Computed values

Within LAK on r2SCAN geometries, an In atom (bonded to 5 O; 3.84 Å from the defect) at an O vacancy (charge +2; the missing O was bonded to 2 Ga and 1 Zn; nearest metals Zn at 1.7 Å, Ga at 2.6 Å, Ga at 2.8 Å, Ga at 3.6 Å and Ga at 3.7 Å) in InGaZnO4 in a low-density amorphous state at 5.24 g/cm³ (remark: such values missed their lab check, which had only other elements; a learned potential made the glass; includes a lasting rearrangement of the glass) is found to have a ¹¹⁵In quadrupole coupling C_Q (eQV_zz/h) of 267 MHz.